Simulation summary

rev-vdW-DF2 run on α-cristobalite SiO2(101) with 4.9 single silanols per nm², band of the O-H stretch of hydrogen-bonded OH bonded to Si (the higher in wavenumber of 2 such; one mode per cell) at the reacting site after the step O-H* + Hf(OiPr)4 → O-Hf(OiPr)3* + iPrOH, 1.6 nm² cell (remark: not checked against measurements; the product may have lower forms) finished: IR intensity per cell with the field normal to the surface = 210 km/mol